DFT results

* Mg4IrRhSn2 (P-6m2): DFT-r2SCAN density of states within about 0.2 eV of the Fermi level 0.385 states/eV per atom
* hexagonal Ba2CuZnGa2 (P-6m2, no. 187): DFT-r2SCAN volume 27.7 Å³/atom